Computed values

r2SCAN meta-GGA predicts that Cs2CaThSe4 in No. 10 has a ΔHf of -1.96 eV atom⁻¹.
DFT (PBEsol) gives HfZr2MoN4 in No. 156 a ΔHf of -1.42 eV atom⁻¹.
r2SCAN meta-GGA gives K4BaSnSe2Te2 in No. 6 a ΔHf of -1.20 eV atom⁻¹.
PET-MAD-S 1.6 (machine-learned potential) predicts that CuSiP2 in I-42d has a ΔHf of -0.18 eV atom⁻¹.
r2SCAN meta-GGA gives Ag2PbSiS2Se2 in No. 5 a ΔHf of -0.49 eV atom⁻¹.
PET-OMat-S (machine-learned potential) predicts that LaPt3Al2 in P6/mmm has a ΔHf of -1.11 eV atom⁻¹.
HSE06 hybrid DFT predicts that Li3TaSe4 in No. 215 has a ΔHf of -1.17 eV atom⁻¹.
r2SCAN meta-GGA gives ZnSnSe in No. 156 a ΔHf of -0.18 eV atom⁻¹.